First-principles data

[PBEsol] ordered SnS0.5Se0.5, 2D sheet, lattice fixed to that of Ge2SSe: ionization potential = 4.19 eV
[HSE06@PBE] InS, 2D sheet: ionization potential = 6.91 eV
[PBEsol] GaSBr, 2D sheet, lattice fixed to that of CrSBr: ionization potential = 5.77 eV
[r2SCAN] ZrSSe, 2D sheet (remark: doubtful): ionization potential = 6.21 eV